When an In atom (bonded to 6 O; 3.43 Å from the defect) at an O vacancy holding two H (charge 0; as two H on metals; the missing O was bonded to 3 Ga; nearest metals Ga at 1.6 Å, Ga at 2.1 Å, Ga at 2.8 Å, Ga at 2.9 Å and Zn at 3.3 Å) in amorphous InGaZnO4 quenched at 3 K/ps is calculated with DFT-r2SCAN (remark: not checked against measurements; a learned potential made the glass; includes a lasting rearrangement of the glass; with the core hole its sign may differ), the initial-state In 1s core-level binding energy shift relative to the In average in the defect-free film is -0.23 eV and the initial-state ΔBE(In 1s) vs. the same atom without the defect is 0.02 eV.